We ran DFT-LDA on BaO₃Ti (Amm2) (+3.6% (001) biaxial strain) and found that its longest Ti bond length in the first coordination shell is 2.143 Å and its (001) out-of-plane strain is -1.640 %.
When double perovskite La₂MgO₆Ti (+3% (001) biaxial strain) is calculated with DFT (PBE), the longest Ti bond length in the first coordination shell is 2.034 Å and the (001) out-of-plane strain is -2.136 %.
We ran DFT (PBE) on C₂N₄Ti₃V₃ (C2/m) (+1.2% (001) biaxial strain) and found that its longest Ti bond length in the first coordination shell is 2.189 Å and its (001) out-of-plane strain is -0.606 %.
We ran DFT (PBE) on Ba₃O₉SnTi₂ (Cmmm) (-3% (001) biaxial strain) and found that its longest Ti bond length in the first coordination shell is 2.092 Å and its (001) out-of-plane strain is 2.351 %.
We ran r2SCAN meta-GGA on PtSiTi (Pnma) (+1.2% (100) biaxial strain) and found that its longest Ti bond length in the first coordination shell is 3.335 Å and its (100) out-of-plane strain is -1.074 %.
When GeSiTi (F222) (-2% [001] uniaxial strain) is calculated with DFT (PBE), the longest Ti bond length in the first coordination shell is 2.862 Å and the ⟨ε_⊥⟩ is 0.401 %.
We ran DFT (PBE) on O₄SiTi (Cmmm) (+0.8% (001) biaxial strain) and found that its longest Ti bond length in the first coordination shell is 2.042 Å and its (001) out-of-plane strain is -0.437 %.
We ran DFT (PBE) on N₄OSSi₂Ti₂ (Cm) (-1% (001) biaxial strain) and found that its longest Ti bond length in the first coordination shell is 2.257 Å and its (001) out-of-plane strain is 0.183 %.
When TiNbGe2 (Cmmm) is calculated with DFT (PBEsol), the longest Ti bond length in the first coordination shell is 2.577 Å.
When Re₂TaTi (Pmmm) (+2% (010) biaxial strain) is calculated with DFT (PBEsol), the longest Ti bond length in the first coordination shell is 2.795 Å and the (010) out-of-plane strain is -1.756 %.
We ran DFT (PBE) on C54 TiSi2 (Fddd) and found that its longest Ti bond length in the first coordination shell is 2.787 Å.
We ran DFT-LDA on HfZr2TiSi4 (Pmm2) (at 8 GPa) and found that its longest Ti bond length in the first coordination shell is 2.869 Å and its volumetric change is -6.573 %.
When ordered Zr₀.₇₅Ti₀.₂₅O₂ (C222) is calculated with DFT (PBEsol), the longest Ti bond length in the first coordination shell is 2.026 Å.
We ran r2SCAN meta-GGA on Hf4Ti3N7 (C2/m) (-1% uniaxial strain along [010]) and found that its longest Ti bond length in the first coordination shell is 2.291 Å and its ⟨ε_⊥⟩ is 0.251 %.
We ran PBE+D3(BJ) on ordered Hf₀.₅Ti₀.₅I₄ (P2) (+0.5% [100] uniaxial strain) and found that its longest Ti bond length in the first coordination shell is 2.950 Å and its ⟨ε_⊥⟩ is -0.111 %.
When ordered Hf₀.₂₅Ti₀.₇₅O₂ (Cmmm) is calculated with DFT (PBEsol), the longest Ti bond length in the first coordination shell is 2.012 Å.
We ran DFT (PBE) on ordered Hf₀.₅Ti₀.₅Si₂ (F222) (under 7.5 GPa) and found that its longest Ti bond length in the first coordination shell is 2.845 Å and its volumetric change is -4.792 %.
We ran DFT (PBE) on ordered Zr₀.₅Ti₀.₅O₂ (C2/m) (-1% (001) biaxial strain) and found that its longest Ti bond length in the first coordination shell is 2.007 Å and its (001) out-of-plane strain is 1.027 %.
We ran r2SCAN meta-GGA on ordered Zr₀.₅Ti₀.₅Si (Pmmm) (under 12 GPa) and found that its longest Ti bond length in the first coordination shell is 2.837 Å and its volumetric change is -8.057 %.
We ran r2SCAN meta-GGA on Al₈MoTi₃ (Amm2) (-1.5% [100] uniaxial strain) and found that its longest Ti bond length in the first coordination shell is 3.090 Å and its ⟨ε_⊥⟩ is 0.421 %.
We ran r2SCAN meta-GGA on La₂O₇Ti₂ (Cmc2₁) and found that its longest Ti bond length in the first coordination shell is 2.271 Å.
We ran DFT (PBE) on ordered TiSi₀.₅Ge₀.₅ (C2/m) (+2.4% (001) biaxial strain) and found that its longest Ti bond length in the first coordination shell is 3.165 Å and its (001) out-of-plane strain is -2.271 %.
We ran DFT (PBEsol) on HfTiN2 (C2/m) (+4.5% biaxial strain in the (100) plane) and found that its longest Ti bond length in the first coordination shell is 2.321 Å and its (100) out-of-plane strain is -3.169 %.
When TiVWGe6 (P2) (+1.2% uniaxial strain along [010]) is calculated with DFT (PBE), the longest Ti bond length in the first coordination shell is 2.852 Å and the ⟨ε_⊥⟩ is -0.223 %.
We ran DFT (PBE) on TiVGe4 (F222) and found that its longest Ti bond length in the first coordination shell is 2.872 Å.
When ordered Hf₀.₇₅Ti₀.₂₅O₂ (P2/m) (+1% (100) biaxial strain) is calculated with DFT (PBE), the longest Ti bond length in the first coordination shell is 2.041 Å and the (100) out-of-plane strain is -1.200 %.
When ordered Hf₀.₅Ti₀.₅O₂ (P2/c) (+1% [001] uniaxial strain) is calculated with DFT (PBE), the longest Ti bond length in the first coordination shell is 2.092 Å and the ⟨ε_⊥⟩ is -0.275 %.
We ran DFT (PBE) on ZrTi2Zn2Sn2 (Fmmm) and found that its longest Ti bond length in the first coordination shell is 2.896 Å.
When HfTi3Si2Ge2 (Pm) (+2% uniaxial strain along [100]) is calculated with DFT (PBEsol), the longest Ti bond length in the first coordination shell is 2.944 Å and the ⟨ε_⊥⟩ is -0.467 %.
We ran DFT (PBEsol) on ordered Zr₀.₅Ti₀.₅Ge (Pmma) (-2% (001) biaxial strain) and found that its longest Ti bond length in the first coordination shell is 3.171 Å and its (001) out-of-plane strain is 2.273 %.
When HfTiCSi (Pmn21) (+1.2% biaxial strain in the (001) plane) is calculated with DFT (PBEsol), the longest Ti bond length in the first coordination shell is 2.672 Å and the (001) out-of-plane strain is -0.136 %.
When SrMnTiSe4 (Imma) (-1.5% biaxial strain in the (001) plane) is calculated with DFT (PBEsol), the longest Ti bond length in the first coordination shell is 2.629 Å and the (001) out-of-plane strain is 1.472 %.